First-principles data

KMg₂Cd₂P₃ (R3̄m) by SCAN+rVV10 => E_f -0.54 eV/atom
Pb₂SnBr₆ (R3̄m) by rVV10 => E_f -1.14 eV/atom
Ta₇Ir (I4/mmm) by mBEEF => E_f -0.24 eV/atom
Sn2GeSi (Pmm2) by DFT-HSE06 => E_f 0.13 eV/atom
GaPO₂S₂ (P1) by DFT-r2SCAN => E_f -1.37 eV/atom
Mg₃Pt₆CoNi₂ (C2/m) by rev-vdW-DF2 (remark: doubtful: it includes the strain energy of another functional's geometry) => E_f -0.45 eV/atom
ordered Hf₀.₅Zr₀.₅SnAs (P4mm) by DFT-PBEsol => E_f -0.55 eV/atom
stannite Cu₂ZnSiTe₄ by SCAN => E_f -0.18 eV/atom
Ag₄CaBi₂ (R3̄m) by DFT-HSE06 => E_f -0.25 eV/atom
RuCuAl₂ (Fm3̄m) by SCAN => E_f -0.59 eV/atom
Rb₂SeBr₄I₂ (C2/m) by DFT-r2SCAN => E_f -1.09 eV/atom
WTa₂Al (P4₂/mmc) by DFT-HSE06 (remark: doubtful: it includes the strain energy of another functional's geometry) => E_f -0.13 eV/atom
Ca₅As₈ (C2/m) by DFT (LDA) => E_f -0.87 eV/atom
Ti₄WCo₃ (P4/mmm) by PET-OMat-S (machine-learned potential) => E_f -0.29 eV/atom
BiTeS₂ (C2) by HSE06+D3(BJ) => E_f -0.22 eV/atom
Mo2CuNi (Pmm2) by DFT-PBEsol => E_f 0.10 eV/atom
CaPdO₃ (R3̄) by TPSS (remark: doubtful: it includes the strain energy of another functional's geometry) => E_f -1.48 eV/atom
La₃CoSn (Pm3̄m) by DFT (LDA) => E_f -0.36 eV/atom
ordered Mo₀.₅W₀.₅Fe₄ (Cmmm) by DFT-PBEsol (remark: doubtful: it relaxed to a cell whose proportions differ from the given one's by over 8%) => E_f 0.05 eV/atom
MoGeO₂ (C2/m) by MS0 (remark: doubtful: it includes the strain energy of another functional's geometry) => E_f -1.24 eV/atom
Co₇Cu (Fm3̄m) by DFT (LDA) => E_f 0.08 eV/atom
Na₂SnO₃ (sodium metastannate) (C2/c) by DFT-PBEsol => E_f -1.69 eV/atom; vs observed: Na2SnO3 (phase not stated): formation enthalpy -276 kcal/mol (298 K)
Ba2Sr2ZnAu (P-4m2) by DFT-HSE06 => E_f -0.20 eV/atom
Ba2HfS2Se2 (I4/mmm) by DFT-HSE06 => E_f -2.11 eV/atom